DFT results

formula & case & theory & remark & result \\
\hline
amorphous In-Ga oxide (In:Ga = 1:5) & Ga atom (bonded to 4 O at 1.85 to 1.94 Å), defect-free, quenched sample 7 & r2SCAN with semicore states & such values missed their lab check; a learned potential made the glass & ⁷¹Ga quadrupole coupling constant (C_Q) -17.7 MHz \\
amorphous In-Ga-Zn oxide (In:Ga:Zn = 3:2:1) & Ga atom (bonded to 4 O; 2.92 Å from the defect) at interstitial H (charge -1; as H on metal; nearest metals Ga at 1.6 Å, Zn at 1.8 Å, Ga at 2.9 Å, Ga at 3.2 Å and In at 3.4 Å) & DFT (r2SCAN) & such values missed their lab check; a learned potential made the glass; usually not the lowest form at this charge & ⁷¹Ga quadrupole coupling constant (C_Q) 12.3 MHz; electric field gradient asymmetry parameter 0.44 \\
amorphous Ga-Zn oxide (Ga:Zn = 5:1) & Ga atom (bonded to 6 O; 3.66 Å from the defect) at an O vacancy holding one H (charge -1; as H on metal; the missing O was bonded to 3 Ga; nearest metals Ga at 1.5 Å, Ga at 1.5 Å, Ga at 1.8 Å, Ga at 3.3 Å and Ga at 3.5 Å) & HSE06 on r2SCAN geometries & such values missed their lab check; a learned potential made the glass; metals trap two of the electrons & ⁷¹Ga quadrupole coupling constant (C_Q) 26.7 MHz \\
amorphous Ga-Zn oxide (Ga:Zn = 1:2) & Ga atom (bonded to 4 O at 1.81 to 1.97 Å), defect-free, quenched sample 3 & LAK on r2SCAN geometries & such values missed their lab check; a learned potential made the glass & ⁷¹Ga quadrupole coupling constant (C_Q) 25.4 MHz \\
amorphous In-Ga-Zn oxide (In:Ga:Zn = 1:3:6) & Ga atom (bonded to 4 O; 3.44 Å from the defect) at an O vacancy (charge 0; the missing O was bonded to 1 Ga and 3 Zn; nearest metals Ga at 1.6 Å, Zn at 1.6 Å, Zn at 2.1 Å, Zn at 2.4 Å and Ga at 3.4 Å) & HSE06 on r2SCAN geometries & such values missed their lab check; a learned potential made the glass & ⁷¹Ga quadrupole coupling constant (C_Q) 9.0 MHz \\
In-Ga-Zn oxide (amorphous, 2:3:1 metal atomic ratio) & Ga atom (bonded to 4 O at 1.83 to 1.89 Å) (the higher in coupling of 2 such), defect-free, quenched sample 7 & r2SCAN with semicore states & such values missed their lab check; a learned potential made the glass & ⁷¹Ga quadrupole coupling constant (C_Q) 22.4 MHz \\
amorphous Ga-Zn oxide (Ga:Zn = 1:1) & Ga atom (bonded to 4 O at 1.80 to 1.90 Å), defect-free, quenched sample 8 & LAK on r2SCAN geometries & such values missed their lab check; a learned potential made the glass & ⁷¹Ga quadrupole coupling constant (C_Q) 21.0 MHz \\
Ga$_2$O$_3$ in the amorphous phase & Ga atom (bonded to 5 O; 2.94 Å from the defect) at an O vacancy holding two H (charge 0; as two H on metals; the missing O was bonded to 3 Ga; nearest metals Ga at 1.9 Å, Ga at 2.2 Å, Ga at 2.6 Å, Ga at 2.7 Å and Ga at 2.9 Å) & HSE06 on r2SCAN geometries & such values missed their lab check; a learned potential made the glass & ⁷¹Ga quadrupole coupling constant (C_Q) 16.7 MHz \\
amorphous gallium-zinc oxide (2:1 Ga:Zn) & Ga atom (bonded to 4 O; 3.52 Å from the defect) at an O vacancy holding one H (charge +1; as H on metal; the missing O was bonded to 2 Ga and 2 Zn; nearest metals Ga at 2.2 Å, Zn at 2.4 Å, Ga at 2.4 Å, Zn at 2.6 Å and Ga at 3.5 Å) & LAK on r2SCAN geometries & such values missed their lab check; a learned potential made the glass; the sign means little, as η is near 1 & ⁷¹Ga quadrupole coupling constant (C_Q) -9.8 MHz \\
In-Ga-Zn oxide (amorphous, 5:1:3 metal atomic ratio) & Ga atom (bonded to 4 O; 3.34 Å from the defect) at an O vacancy (charge 0; the missing O was bonded to 2 In and 2 Zn; nearest metals Zn at 1.6 Å, Zn at 1.7 Å, In at 2.0 Å, In at 2.3 Å and Ga at 3.3 Å) & DFT (r2SCAN) & such values missed their lab check; a learned potential made the glass; the structure isn't a minimum in HSE06 & ⁷¹Ga quadrupole coupling constant (C_Q) -9.0 MHz; electric field gradient asymmetry parameter 0.63 \\
amorphous indium-gallium oxide (1:2 In:Ga) & Ga atom (bonded to 5 O; to 4 O without the defect; 2.56 Å from the defect) at interstitial H (charge -1; as a hydroxyl; nearest metals Ga at 2.5 Å, Ga at 2.6 Å, In at 2.6 Å, Ga at 2.8 Å and In at 2.8 Å) & LAK on r2SCAN geometries & such values missed their lab check; a learned potential made the glass; metals trap two of the electrons, and in HSE06 such forms are almost never as stable as charge +1; includes a lasting rearrangement of the glass & ⁷¹Ga quadrupole coupling constant (C_Q) -24.3 MHz \\
amorphous In-Ga-Zn oxide (In:Ga:Zn = 1:4:1) & Ga atom (bonded to 4 O; 3.03 Å from the defect) at an O vacancy holding two H (charge 0; as two H on metals; the missing O was bonded to 3 Ga; nearest metals Ga at 2.1 Å, Ga at 2.3 Å, Ga at 2.9 Å, Zn at 3.0 Å and Ga at 3.2 Å) & LAK on r2SCAN geometries & such values missed their lab check; a learned potential made the glass; includes a lasting rearrangement of the glass & ⁷¹Ga quadrupole coupling constant (C_Q) -17.6 MHz \\
In-Ga-Zn oxide (amorphous, 1:3:2 metal atomic ratio) & Ga atom (bonded to 4 O; 1.93 Å from the defect) at an O vacancy (charge +2; the missing O was bonded to 2 Ga and 1 Zn; nearest metals Ga at 1.9 Å, Zn at 2.1 Å, Ga at 2.6 Å, Ga at 3.2 Å and Zn at 3.3 Å) & DFT (r2SCAN) & such values missed their lab check; a learned potential made the glass & ⁷¹Ga quadrupole coupling constant (C_Q) 31.6 MHz; electric field gradient asymmetry parameter 0.43 \\
amorphous InGaZnO$_4$ quenched at 3 K/ps & Ga atom (bonded to 4 O; 3.88 Å from the defect) at an O vacancy with one H 2.3 Å away (charge -1; as H on metal; the missing O was bonded to 2 In and 1 Ga; the metals nearest to the vacant site are Ga at 1.4 Å, In at 1.8 Å, In at 2.2 Å, Ga at 3.3 Å and Zn at 3.5 Å) & LAK on r2SCAN geometries & such values missed their lab check; a learned potential made the glass; metals trap two of the electrons, and in HSE06 such forms are almost never as stable as charge +1 & ⁷¹Ga quadrupole coupling constant (C_Q) -13.6 MHz \\
In-Ga-Zn oxide (amorphous, 1:1:2 metal atomic ratio) & Ga atom (bonded to 5 O; to 4 O without the defect; 3.14 Å from the defect) at an O vacancy with one H 3.1 Å away (charge -1; as H on metal; the missing O was bonded to 2 Ga and 1 Zn; the metals nearest to the vacant site are In at 1.8 Å, Zn at 2.1 Å, Ga at 2.7 Å, In at 3.0 Å and Ga at 3.1 Å) & LAK on r2SCAN geometries & such values missed their lab check; a learned potential made the glass; it may ionize in a larger cell; metals trap two of the electrons, and in HSE06 such forms are almost never as stable as charge +1 & ⁷¹Ga quadrupole coupling constant (C_Q) 17.3 MHz \\
In-Ga-Zn oxide (amorphous, 1:1:4 metal atomic ratio) & Ga atom (bonded to 4 O; 1.84 Å from the defect) at an O vacancy (charge +2; the missing O was bonded to 1 Ga and 3 Zn; nearest metals Ga at 1.8 Å, Zn at 2.0 Å, Zn at 2.3 Å, Zn at 2.5 Å and Ga at 2.9 Å) & LAK on r2SCAN geometries & such values missed their lab check; a learned potential made the glass & ⁷¹Ga quadrupole coupling constant (C_Q) -23.2 MHz \\
In-Ga-Zn oxide (amorphous, 1:2:1 metal atomic ratio) & Ga atom (bonded to 4 O; 3.22 Å from the defect) at an O vacancy holding one H (charge -1; as H on metal; the missing O was bonded to 1 In and 2 Ga; nearest metals Ga at 1.9 Å, Ga at 1.9 Å, Zn at 3.0 Å, Ga at 3.1 Å and Ga at 3.2 Å) & DFT (r2SCAN) & such values missed their lab check; a learned potential made the glass; it may ionize in a larger cell; metals trap two of the electrons, and in HSE06 such forms are almost never as stable as charge +1; includes a lasting rearrangement of the glass & ⁷¹Ga quadrupole coupling constant (C_Q) 16.2 MHz; electric field gradient asymmetry parameter 0.87 \\
In-Ga-Zn oxide (amorphous, 4:1:1 metal atomic ratio) & Ga atom (bonded to 4 O; 3.73 Å from the defect) at interstitial H (charge -1; as H on metal; nearest metals In at 1.8 Å, In at 2.1 Å, Zn at 3.0 Å, In at 3.1 Å and In at 3.4 Å) & HSE06 on r2SCAN geometries & such values missed their lab check; a learned potential made the glass; usually not the lowest form at this charge & ⁷¹Ga quadrupole coupling constant (C_Q) -8.1 MHz \\
amorphous indium-gallium oxide (2:1 In:Ga) & Ga atom (neighbours O at 1.81, 1.82 and 1.89 Å; H at 1.65 Å; nearest metal In at 3.30 Å; 1.65 Å from the defect) at an O vacancy holding two H (charge 0; as two H on metals; the missing O was bonded to 2 In and 1 Ga; nearest metals Ga at 1.9 Å, In at 2.0 Å, In at 2.1 Å, In at 3.4 Å and In at 3.8 Å) & DFT (r2SCAN) & such values missed their lab check; a learned potential made the glass; the structure isn't a minimum in HSE06; includes a lasting rearrangement of the glass & ⁷¹Ga quadrupole coupling constant (C_Q) 14.1 MHz; electric field gradient asymmetry parameter 0.64 \\